| Crystal | Symmetry | Theory | Result |
|---|---|---|---|
| MgGe₂S₂Se | Immm | hybrid DFT (HSE06) | calculated smallest direct gap 1.348 eV |
| Cs₂Na₂OAt₂ | I4/mmm | hybrid DFT (HSE06) | calculated smallest direct gap 2.360 eV; shear modulus (Hill average) 4.41 GPa; Young's modulus (Hill average) 11.67 GPa; elastic constant C11 21.84 GPa; elastic constant C12 21.08 GPa; elastic constant C13 2.34 GPa |